Calculated properties

At the DFT (PBE) level, HfMgLa2O6 (space group P2_1/c, monoclinic) shows a mean atomic volume of 13 Å³/atom.

According to r²SCAN+rVV10, ScY2H3Te3 (space group P6_3/mmc, hexagonal) has a mean atomic volume of 19 Å³/atom.

According to r2SCAN meta-GGA, ZrScSiP (space group Cmcm, orthorhombic) has a net spin moment of 0.0 μ_B/atom.

At the r2SCAN meta-GGA level, AuPdCs2O4 (space group Amm2, orthorhombic) (remark: the magnetic order is undecided) shows a site magnetic moment (max.) of 0.30 Bohr magnetons, a magnetisation μ0M of 0.06 T, a magnitude of the spin polarization at the Fermi level of 100 % and a ferromagnetic stabilization energy relative to the lowest competing magnetic order of -0.3 meV per magnetic atom.

According to r2SCAN meta-GGA, Rb2SrO4 (space group Fddd, orthorhombic) has a D_calc of 3.57 g/cm3 and a cohesive energy of 3.64 eV/atom.

At the r2SCAN meta-GGA level, YCoGa (space group Pnma) (no spin) shows an enthalpy of formation of -0.4 eV/atom.

At the r²SCAN+rVV10 level, CrKBr3 (space group Cc, monoclinic) shows a computed energy band gap of 0.3 eV.

At the r2SCAN meta-GGA level, D022 NbAl3 (space group I4/mmm) shows an enthalpy of formation of -0.5 eV/atom.

At the r2SCAN meta-GGA level, NpF5 (space group I4/m, tetragonal) shows a Debye average elastic wave velocity (vm) of 1.29 km s⁻¹, a highest acoustic velocity v_max over all propagation directions of 6.10 km s⁻¹, a min. single-crystal sound speed (all directions) of 0.87 km s⁻¹, a longitudinal acoustic impedance of the polycrystalline aggregate of 15.0 MRayl and a minimum lattice thermal conductivity at 300 K (Cahill model) of 0.49 W m-1 K-1.

At the HSE06 hybrid DFT level, CaGa3N3 (space group P3m1) shows a computed smallest valence-to-conduction band separation at the same k-point of 2.55 eV.

At the r2SCAN meta-GGA level, Al2CaSe4 (space group P4/nbm, tetragonal) shows a D_calc of 3.84 g/cm3, a formation energy ΔEcp relative to the most competing phases of 9 meV atom⁻¹ and a cohesive energy of 4.17 eV/atom.

According to DFT (PBE), KPd3O6 (space group C2221) has a net spin moment of 0.0 μ_B/atom.

At the r2SCAN meta-GGA level, Al2Pt3Sc3Si (space group P-62m, hexagonal) shows a computed energy band gap of 0.0 eV.

At the r²SCAN+D4 level, As3PS3 (space group Pnma, orthorhombic) shows a D_calc of 3.21 g/cm3 and a formation energy ΔEcp relative to the most competing phases of 2 meV atom⁻¹.

At the r2SCAN meta-GGA level, BeMnNb (space group P-62m, hexagonal) shows a computed energy band gap of 0.0 eV.

At the r2SCAN meta-GGA level, Ni2Si (space group I4/mcm, tetragonal) shows a D_calc of 7.25 g/cm3, a formation energy ΔEcp relative to the most competing phases of 161 meV atom⁻¹, a cohesive energy of 5.03 eV/atom and an electronic density of states at the Fermi level N(EF) of 0.28 per eV per atom. When Ni2Si (orthorhombic, Pnma) is measured, the density is 7.23 g/cm³.

According to HSE06 hybrid DFT, PdAgF3 (space group I4/mcm, tetragonal) has a computed smallest valence-to-conduction band separation at the same k-point of 3.24 eV.

According to r²SCAN with spin-orbit coupling, BiRbF4 (space group P-3m1, trigonal) has a VBM spin splitting (r2SCAN) of 0.000 meV, a r2SCAN Rashba coefficient αR at the valence band maximum of 0.00 eV Å, a r2SCAN spin splitting at the conduction band minimum of 0.000 meV, a r²SCAN conduction-band-edge Rashba constant of 0.00 eV Å and a valley splitting at the valence band maximum (r2SCAN) of 0.000 meV.

At the r²SCAN+rVV10 level, CsK2Zn3Sb3 (space group P63/mcm) shows a net spin moment of 0.0 μ_B/atom.

According to r²SCAN+U, Na2CoC2O6 (space group R-3, rhombohedral) has a computed energy band gap of 3.5 eV.

According to r²SCAN+U+rVV10, tetragonal CrRbF3 perovskite has a computed energy band gap of 2.0 eV.

At the r2SCAN meta-GGA level, ZnMnS2 (space group Pna21) shows a mean atomic volume of 21 Å³/atom.

At the HSE06 hybrid DFT level, ordered Cs0.5Li0.5I (space group P4/nmm, tetragonal) shows a computed energy band gap of 4.5 eV.

At the DFT (PBE) level, Ni17Y2 (space group R-3m, rhombohedral) shows an enthalpy of formation of -0.2 eV/atom.